Simulation summary

According to PBEsol + transition-state theory with r2SCAN vibrations, hexagonal Pd2 Si1 (P-62m, #189) (at stoichiometry) (remark: the same calculation in r2SCAN missed its lab check on diffusion in compounds; the crystal distorts easily, so it may depend on the cell; a lower path may exist) has a diffusion activation energy Q in the c direction at 300 °C for net transport of entire formula units (not tracer diffusion) of 2.01 eV. According to r2SCAN+rVV10, the reaction O-H* + HfCp2Cl2 → O-Hf(C5H5)2Cl* + HCl (HfCp2Cl2 = dichlorobis(cyclopentadienyl)hafnium) at a full inhibitor layer of bis(dimethylamino)dimethylsilane (bound by SiMe2(NMe2)2 + H* → SiC4H12N* + C2H7N; 2.1 per nm²) on amorphous SiO2 with 4.1 OH per nm² (1.45 nm² cell) (remark: an unconfirmed saddle; one patch of a glass that a learned potential made; the slab has a lower form) has an interatomic distance between the reacting hydrogen and chlorine atoms at the transition state of 1.43 Å, an interatomic distance between the reacting hafnium and oxygen atoms at the transition state of 2.18 Å, an interatomic distance between the reacting oxygen and hydrogen atoms at the transition state of 1.37 Å and an interatomic distance between the reacting hafnium and chlorine atoms at the transition state of 3.65 Å.